formula  system  theory  result
a 6-atom Mn cluster on bare ZrN(100)  lowest heaped or upright form  r2SCAN+rVV10  minimum Mn-Mn interatomic distance in the cluster 2.52 Å; d_min(N_surf) 1.97 Å; Bader charge transfer from the cluster to the support (positive when the cluster loses electrons) -0.23 e; net spin magnetization of the cluster by Hirshfeld partitioning 7.2 Bohr magnetons; cluster/support interaction energy with the isolated cluster kept at its adsorbed geometry (positive for attraction) 9.61 eV
a 6-atom Mn cluster on Ag(111)  lowest flat-lying form  r2SCAN+rVV10  minimum Mn-Mn interatomic distance in the cluster 2.67 Å; d_min(Ag_surf) 2.70 Å; Bader charge transfer from the cluster to the support (positive when the cluster loses electrons) 1.99 e; net spin magnetization of the cluster by Hirshfeld partitioning 0.0 Bohr magnetons; cluster/support interaction energy with the isolated cluster kept at its adsorbed geometry (positive for attraction) 9.20 eV
clean TaC(100) surface with an adsorbed Mn_3 cluster  most stable 3D or vertical isomer  r2SCAN+rVV10  minimum Mn-Mn interatomic distance in the cluster 2.53 Å; d_min(C_surf) 1.97 Å; Bader charge transfer from the cluster to the support (positive when the cluster loses electrons) 0.56 e; net spin magnetization of the cluster by Hirshfeld partitioning 3.8 Bohr magnetons; cluster/support interaction energy with the isolated cluster kept at its adsorbed geometry (positive for attraction) 5.61 eV
Mn_3 on bare wz-ZnO(10-10)  most stable 3D or vertical isomer  r2SCAN+rVV10  minimum Mn-Mn interatomic distance in the cluster 2.57 Å; d_min(O_surf) 2.03 Å; Bader charge transfer from the cluster to the support (positive when the cluster loses electrons) 1.62 e; net spin magnetization of the cluster by Hirshfeld partitioning 4.1 Bohr magnetons; cluster/support interaction energy with the isolated cluster kept at its adsorbed geometry (positive for attraction) 5.59 eV
a 6-atom Mn cluster on Cu(100)  lowest heaped or upright form  r2SCAN+rVV10  minimum Mn-Mn interatomic distance in the cluster 2.60 Å; d_min(Cu_surf) 2.46 Å; Bader charge transfer from the cluster to the support (positive when the cluster loses electrons) 1.88 e; net spin magnetization of the cluster by Hirshfeld partitioning 9.7 Bohr magnetons; cluster/support interaction energy with the isolated cluster kept at its adsorbed geometry (positive for attraction) 11.40 eV